- Sb2Se2S (space group #62): a fit to the RPA's screening (on r2SCAN's bands) inverse screening length 1.20 Å⁻¹
- Sc4Ti3O12 (space group #2): a fit to the RPA's screening (on r2SCAN's bands) inverse screening length 1.45 Å⁻¹
- ZnIn2Te4 (space group I-4): a fit to the RPA's screening (on r2SCAN's bands) inverse screening length 1.13 Å⁻¹
- leucophane (NaCaBeSi2O6F): a fit to the RPA's screening (on r2SCAN's bands) inverse screening length 1.41 Å⁻¹
- Li3SbS4 (space group #31): a fit to the RPA's screening (on r2SCAN's bands) inverse screening length 1.18 Å⁻¹
- In2AlP3 (space group Imm2): a fit to the RPA's screening (on r2SCAN's bands) inverse screening length 1.20 Å⁻¹
- MgHfN2 (space group #141): a fit to the RPA's screening (on r2SCAN's bands) inverse screening length 1.45 Å⁻¹